Calculated properties

PBE run on YScInN3 (Cmmm) (remark: doubtful: it includes the strain energy of another functional's geometry) finished: energy relative to the I4mm order = 7.842 meV/atom
PBE0 run on barium calcium hafnium oxide (BaCaHf2O6) (P4mm), P4mm ordering, 67% unlike pairs (remark: doubtful: it includes the strain energy of another functional's geometry) finished: energy relative to the I4mm order = -0.229 meV/atom
PBEsol run on YSc2In2N5 (I4/mmm) (remark: doubtful: it includes the strain energy of another functional's geometry) finished: energy relative to the I4mm order = -10.39 meV/atom
PBE run on Pb2ZrTiO6 (P4mm), P4mm order with 33% unlike pairs finished: energy relative to the I4mm order = 3.774 meV/atom
rigid-ion Morse (force field) run on BaSrTi2O6 (P4/mmm), P4/mmm order with 33% unlike pairs (remark: doubtful) finished: energy relative to the I4mm order = -5.665 meV/atom
HSE06 run on strontium lead titanium oxide (SrPbTi2O6) (P4mm), P4mm ordering, 67% unlike pairs (remark: doubtful: it includes the strain energy of another functional's geometry) finished: energy relative to the I4mm order = 0.664 meV/atom
PBE run on KLi2AuO2 (Imm2) finished: energy relative to the I4mm order = 269.0 meV/atom
MACE-MPA-0 (machine-learned potential) run on lead hafnium tin oxide (Pb2HfSnO6) (P4mm), P4mm ordering, 33% unlike pairs finished: energy relative to the I4mm order = 3.912 meV/atom
HSE06 run on lead zirconium tin oxide (Pb2ZrSnO6) (P4mm), P4mm ordering, 33% unlike pairs (remark: doubtful: it includes the strain energy of another functional's geometry) finished: energy relative to the I4mm order = 14.22 meV/atom
LDA run on ruthenium tungsten oxide (RuWO5) (P4/nmm) (remark: doubtful: it includes the strain energy of another functional's geometry) finished: energy relative to the I4mm order = -31.16 meV/atom